Computed values

compound, symmetry, theory, result
rhombohedral Ca2Mg3Pd, "R-3m, no. 166", r2SCAN, mean Bader basin volume (Ca) 16.8 Å³; mean Bader basin volume (Mg) 18.2 Å³; mean Bader basin volume (Pd) 59.2 Å³
rhombohedral BiMgRh2O6, "R3, no. 146", r2SCAN, mean Bader basin volume (Bi) 15.6 Å³; mean Bader basin volume (Mg) 5.0 Å³; mean Bader basin volume (Rh) 11.8 Å³; mean Bader basin volume (O) 11.7 Å³